DFT results

Q: What does LDA give for monoclinic AlCaGaS₂Se₂ in No. 4?
A: The ΔH_mix relative to CaGaAlS₄ (Cmcm) and CaGaAlSe₄ (Cmcm) is 4.939 meV per atom and the directionally averaged hole effective mass (harmonic mean) is 1.133 m_e.